Calculated properties

α-cristobalite SiO<sub>2</sub>(101) surface with 4.9 single silanol groups per nm², S atom (in FeHS; bonded to H and Fe; accepting an H bond from O) of the adsorbed product of the step O-Fe(C5H5)* + H2S → O-Fe(SH)* + CpH (earlier: FeCp2 binds at O-H and loses Cp as CpH), areal coverage of 0.61 per square nanometer
functional: r²SCAN on r²SCAN+rVV10 geometries
remark: the product may have lower forms
Bader charge on S in the ground state: -0.50 e